Simulation summary

the reaction Rh(C2H4)2(acac)* → Rh(C2H4)2* + acac* on Rh(111) precovered with 1.3 acac per nm², 1.57 nm² cell, acac: acetylacetonate / r2SCAN+rVV10//rev-vdW-DF2 (remark: the same calculation in rev-vdW-DF2 missed its lab check on clean surfaces' barriers; the slab's lower magnetic state isn't used) / activation energy from the adsorbed reactant: 0.69 eV / transition-state destabilisation relative to the clean surface, both energies referenced to the gas (positive = less stable): 0.30 eV
Ir–CF3C(O)CC(CF3)O bond cleavage in Ir(CF3C(O)CC(CF3)O)(CO)2*, yielding Ir(CO)2* and CF3C(O)CC(CF3)O*, on Ir(100) / optB88-vdW//rev-vdW-DF2 (remark: the same calculation in rev-vdW-DF2 missed its lab check) / activation energy from the adsorbed reactant: 0.17 eV
the reaction Ru(acac)2(CO)2* → Ru(CH3C(O)CHC(CH2)O)(acac)(CO)2* + H* on Ru(10-15) precovered with 1.2 acac per nm², 1.69 nm² cell, acac: acetylacetonate / r2SCAN+rVV10//rev-vdW-DF2 (remark: the same calculation in rev-vdW-DF2 missed its lab check on clean surfaces' barriers) / activation energy from the adsorbed reactant: 0.18 eV
dissociation of adsorbed MoOF4 into adsorbed MoOF3 and F on Al-precovered Mo(110) (14.3 Al atoms per nm²), 1.12 nm² cell / r2SCAN+rVV10//rev-vdW-DF2 (remark: the same calculation in rev-vdW-DF2 missed its lab check on clean surfaces' barriers; an adsorbed state may be short-lived; it may split as it lands) / activation energy from the adsorbed reactant: 0.52 eV